First-principles data

compound, symmetry, theory, formation energy per atom [eV per atom]
Hf3Rh4Ge2Si2, Immm, r2SCAN, -0.97
Ba2Ir3ZnSn4, P-4m2, r2SCAN, -0.44
PbLuCuSe2S, Cmcm, r2SCAN, -1.19
Y2CoSb, P2_1/m, r2SCAN, -0.65
CmPdBi, F-43m, r2SCAN+rVV10, -0.93
La2Pt2Ag, P4/mbm, r2SCAN, -1.00
Cs6CdBr8, Fm-3m, r2SCAN+rVV10, -1.81
Sn2SiS4, Cm, r2SCAN+rVV10, -0.52
Y3PdGa12, P4/mmm, r2SCAN, -0.44
SrPd2SnAs, P4/nmm, r2SCAN, -0.78
Tl2CuCrS4, Fddd, r2SCAN, -0.54
Tl2YAcS4, P2/m, r2SCAN+rVV10, -1.70
FeNi4Zn3, P4/mmm, r2SCAN, -0.20
MgPd3Zn3, R-3m, r2SCAN, -0.52
CaPd4, I4/m, r2SCAN, -0.40
Cu8O7, I-4m2, r2SCAN+U, -0.67
NaAgHgCl4, Imma, r2SCAN+rVV10, -1.14
Li2NiNpO6, P1, r2SCAN+U, -2.02
Sc5NSe4, I4/m, r2SCAN, -1.80
K2FeSnCl6, P-1, r2SCAN+U+rVV10, -1.59
ScCuP2, P4/nmm, r2SCAN, -0.89
MnVO4, Cmcm, r2SCAN+U, -2.19
YPt2Cu3, P6/mmm, r2SCAN, -0.59
LaMn4Al8, I4/mmm, r2SCAN, -0.34